[r²SCAN+rVV10] melt-quenched amorphous In0.95Ge0.05Ox (remark: a learned potential made the glass; this method failed its lab check; its conductivities tend to be low): Allen-Feldman thermal conductivity (100 K) = 0.449 W/(m K), Allen-Feldman thermal conductivity (150 K) = 0.587 W/(m K), Allen-Feldman thermal conductivity (200 K) = 0.683 W/(m K), Allen-Feldman thermal conductivity (250 K) = 0.748 W/(m K), Allen-Feldman thermal conductivity (400 K) = 0.846 W/(m K), Allen-Feldman thermal conductivity (500 K) = 0.874 W/(m K)